{"compound": "Ga7PdY2", "space_group": "No. 115", "method": "optB88-vdW", "density of electronic states g(E) within roughly 0.4 eV on either side of the Fermi level [states/eV per atom]": 0.324}
{"compound": "Zn2CdSeTe2 (100) surface", "space_group": "No. 119", "system": "10.7 Å film", "method": "TASK", "theoretical Eg (direct) [eV]": 2.436}